DFT results

When a sheet of MoSeTe (P-3m1) (1 layer) is calculated with r2SCAN meta-GGA (remark: doubtful), the IP is 5.70 eV. We ran PBE+D3(BJ) on a (101)-oriented defect stannite zinc gallium sulfide surface (18.6-Å-thick slab) and found that its IP is 6.07 eV.